Simulation summary

| compound | space group | system | theory | remark | result | experimental value |
|---|---|---|---|---|---|---|
| a-InGaZnO (In:Ga:Zn = 1:4:1) with one O atom replaced by N | - | O site, first coordination shell in the undefected structure: 3 Ga at 1.81, 1.93, 1.94 Å | DFT-HSE06 | a learned potential made the glass; not checked against measurements, and a related check on crystals missed; one site in one model; includes a lasting rearrangement of the glass | (+/−) CTL above the VBM 1.80 eV | - |
| 3C-silicon carbide | F-43m | Ta in an interstitial position (Ta(i)) | DFT-HSE06 | a lower state may be missing; spin-orbit coupling matters here, and is left out; less sure for a partly filled d or f shell; this method missed its lab check | (3+/2+) CTL above the VBM 1.07 eV; (3+/2+) CTL below the CBM 1.16 eV; (2+/+) CTL above the VBM 1.60 eV; (2+/+) CTL below the CBM 0.62 eV; (+/0) CTL above the VBM 1.95 eV; (+/0) CTL below the CBM 0.28 eV | - |
| 2H-molybdenum disulfide | P63/mmc | substitutional K impurity at the Mo site (K(Mo)) | DD-RSH-CAM | not converged with the cell's size; a lower state may be missing | (−/2−) CTL above the VBM 0.64 eV; (−/2−) CTL below the CBM 0.82 eV | - |
| an adatom of Bi on free-standing monolayer 1T-HfSe2 | - | - | DFT-HSE06 | depends on the cell's size; such values missed their lab check | (0/−) CTL above the VBM 1.47 eV; (0/−) CTL below the CBM -0.11 eV; CTL (0/-1) w.r.t. vacuum -4.67 eV | - |
| 2H-MoSe2 | P63/mmc | In on Mo's site | DFT-HSE06 | a charge may not be stable; not checked against measurements | (−/2−) CTL above the VBM 1.12 eV; (−/2−) CTL below the CBM 0.29 eV | - |
| an extra Cu atom in organosilicate glass (SiCOH) with CH2 as a quarter of its bridges | - | mean over cells' lowest sites | r2SCAN+rVV10 on r2SCAN geometries | not checked against measurements; the glass is a bond-switching model | (+/−) CTL above the VBM 3.13 eV | - |
| alpha-silicon nitride | - | substitutional Se impurity at the N site (Se(N)), at the 6c position, 3 × Si at ⟨d⟩ = 1.73 Å | G₀W₀@r2SCAN + r2SCAN relaxation energies | the host's gap may be too narrow; not converged with the cell's size; not checked against measurements | (+/−) CTL above the VBM 4.51 eV | - |
| aluminum nitride | - | substitutional Fe impurity at the Al site (Fe(Al)) | DD-RSH-CAM | less sure for a partly filled d or f shell; this method missed its lab check | (+/0) CTL above the VBM 0.58 eV; (+/0) CTL below the CBM 5.81 eV; (0/−) CTL above the VBM 4.20 eV; (0/−) CTL below the CBM 2.20 eV | AlN (P63mc): defect level above the valence band 3 eV (polycrystal, for Fe, acceptor, (-/0) transition, photoluminescence excitation spectroscopy) |
| hafnon (hafnium silicate) | - | Hf vacancy (V(Hf)), net magnetization 0 μB (q = 0), 1 μB (q = -1) | DFT-HSE06 | one charge is never the lowest (negative U) | (0/−) CTL above the VBM 1.98 eV; (0/−) CTL below the CBM 5.26 eV | - |
| alpha-quartz SiO2 | P3221 | vacancy of Si, net spin 0 μB at charge -2 and 1 μB at charge -3 | DFT-r2SCAN | an unsure charge correction; this method missed its lab check | (2−/3−) CTL above the VBM 4.21 eV; (2−/3−) CTL below the CBM 2.39 eV | - |
| substitutional Si on the Mo site in freestanding 2H-MoTe2 monolayer | - | - | r2SCAN+rVV10 + spin-orbit coupling | such values missed their lab check | (2+/+) CTL above the VBM -0.67 eV; (2+/+) CTL below the CBM 1.71 eV; CTL (+2/+1) w.r.t. vacuum -5.61 eV; (+/0) CTL above the VBM -0.09 eV; (+/0) CTL below the CBM 1.13 eV; CTL (+1/0) w.r.t. vacuum -5.03 eV | - |
| CuAu-ordered GaAlAs2 | P-4m2 | Cu in an interstitial position (Cu(i)), alloy with an ordered atomic arrangement | DFT-HSE06 | a lower state may be missing; a less sure level; may be too deep; less sure for a partly filled d or f shell; this method missed its lab check | (+/0) CTL above the VBM 1.67 eV; (+/0) CTL below the CBM 0.17 eV | - |
| fluorite ceria | - | Si in an interstitial position (Si(i)) | r2SCAN with HSE06 band edges + a polaron self-interaction correction | r2SCAN misplaces the host's 4f levels; a lower state may be missing; an unsure finite-size correction; the host's gap may be too narrow | (4+/3+) CTL above the VBM 2.90 eV; (4+/3+) CTL below the CBM 0.73 eV | - |
| tetragonal barium titanate | P4mm | substitutional Ru impurity at the Ba site (Ru(Ba)) | DD-RSH-CAM | the perfect host is probably unstable at 0 K; less sure for a partly filled d or f shell; a charge may not be stable | (2+/+) CTL above the VBM 2.58 eV; (2+/+) CTL below the CBM 1.77 eV; (+/0) CTL above the VBM 2.80 eV; (+/0) CTL below the CBM 1.55 eV; (−/2−) CTL above the VBM 4.17 eV; (−/2−) CTL below the CBM 0.19 eV | - |
| 2H-WSe2 | P63/mmc | Si on Se's site | DFT-HSE06 | - | (0/−) CTL above the VBM 0.57 eV; (0/−) CTL below the CBM 0.95 eV | - |
| wurtzite cadmium sulfide | - | substitutional Sb impurity at the Cd site (Sb(Cd)) | G₀W₀@r2SCAN + r2SCAN+rVV10 relaxation energies | not converged with the cell's size; not checked against measurements | (2+/+) CTL above the VBM 0.54 eV | - |